Simulation summary

Compound & Space group & System & Functional & Result \\
\hline
TaW$_{3}$S$_{4}$Se$_{4}$ & #156 & neutral S monovacancy ($\mathrm{V_{S}}$) (site 3 of 4), 36-atom simulation cell & GFN1-xTB (tight binding) & average DOS within approximately ±0.4 eV of the Fermi level 0.284 states/eV per atom \\
Ba2HfZrO6 & P4/mmm & Sr substituting for Ba, 1 in 6 & r2SCAN & substitutional energy 0.25 eV \\